Computed values

1. Hf2N (space group P-3m1, #164): r2SCAN bulk modulus 189 GPa
2. SrRh4Sb12 (space group Im-3): r2SCAN bulk modulus 92 GPa
3. PbZnBP2O9 (space group P-1): r2SCAN bulk modulus 58 GPa
4. Zr6TiAs2 (space group P-62m, #189): r2SCAN bulk modulus 114 GPa
5. Sr3GeO5 (space group I4cm, #108): r2SCAN bulk modulus 82 GPa
6. C12H12CoO6 (space group P21/c): r²SCAN+rVV10 bulk modulus 31 GPa
7. Ba8As5Te (space group I-4, #82): r²SCAN+rVV10 bulk modulus 34 GPa
8. Y2Ru3PtSi4 (space group P-4m2, #115): r2SCAN bulk modulus 165 GPa
9. KCdAu3(CN)6 (space group P312, #149): r2SCAN bulk modulus 28 GPa
10. spinel Lu2MgSe4: r²SCAN+rVV10 bulk modulus 61 GPa
11. FeP4 (space group C222_1, #20): r2SCAN bulk modulus 147 GPa
12. ordered LaPd2Sn0.5Ge1.5 (space group P-4m2, #115): r2SCAN bulk modulus 112 GPa